With a fit to the RPA's screening (on r²SCAN's bands), we obtain for NbTaK2O6 (R3m) an inverse range of the screening of 1.41 Å⁻¹. Calculations on BaAs2O6 (P-31m) with a fit to the RPA's screening (on r²SCAN's bands) yield an inverse range of the screening of 1.42 Å⁻¹. Calculations on VLiCs2O4 (I-4) with a fit to the RPA's screening (on r²SCAN's bands) yield an inverse range of the screening of 1.33 Å⁻¹. Calculations on SnGe2N4 (R-3m) with a fit to the RPA's screening (on r²SCAN's bands) yield an inverse range of the screening of 1.45 Å⁻¹. With a fit to the RPA's screening (on r²SCAN's bands), we obtain for GeSi3 (P-4m2) an inverse range of the screening of 1.24 Å⁻¹. Calculations on LiAl3SiAs2 (P3m1) with a fit to the RPA's screening (on r²SCAN's bands) yield an inverse range of the screening of 1.17 Å⁻¹. With a fit to the RPA's screening (on r²SCAN's bands), we obtain for AlMnSi (I4mm) an inverse range of the screening of 1.45 Å⁻¹. With a fit to the RPA's screening (on r²SCAN's bands), we obtain for InAlSb2 (I-42d) an inverse range of the screening of 1.12 Å⁻¹. With a fit to the RPA's screening (on r²SCAN's bands), we obtain for CsBiSc2O6 (R-3) an inverse range of the screening of 1.24 Å⁻¹. Calculations on PdSrH4 (C2/c) with a fit to the RPA's screening (on r²SCAN's bands) yield an inverse range of the screening of 1.27 Å⁻¹. With a fit to the RPA's screening (on r²SCAN's bands), we obtain for SrMg2P2 (P-3m1) an inverse range of the screening of 1.18 Å⁻¹. Calculations on CuCaLiSiS4 (P31) with a fit to the RPA's screening (on r²SCAN's bands) yield an inverse range of the screening of 1.26 Å⁻¹. Calculations on LiSbO2 (P21/c) with a fit to the RPA's screening (on r²SCAN's bands) yield an inverse range of the screening of 1.27 Å⁻¹. With a fit to the RPA's screening (on r²SCAN's bands), we obtain for claudetite (diarsenic trioxide) an inverse range of the screening of 1.30 Å⁻¹. With a fit to the RPA's screening (on r²SCAN's bands), we obtain for ZnMgSiO4 (Imma) an inverse range of the screening of 1.50 Å⁻¹. With a fit to the RPA's screening (on r²SCAN's bands), we obtain for β-B2O3 (Cmc21) an inverse range of the screening of 1.57 Å⁻¹.